| formula | symmetry | functional | result | experiment |
|---|---|---|---|---|
| hexagonal strontium nickelate | - | r²SCAN | volume per atom 12 Å^3/atom | - |
| Ac11 Ra1 Sb4 Te8 | Pmmm, No. 47 | r2SCAN+rVV10 | magnetic moment 0.0 μB per atom | - |
| Ca1 N2 Zr1 | I4_1/amd, No. 141 | r²SCAN | D_calc 5.03 g/cm^3; formation energy with respect to competing phases 90 meV atom⁻¹; cohesive energy of the solid 6.01 eV/atom | - |
| GeS | Pnma | r2SCAN+D4 | D_calc 4.07 g/cm^3; formation energy with respect to competing phases 35 meV atom⁻¹ | GeS (amorphous): density = 3.31 g/cm³ (red-brown form, specific gravity) |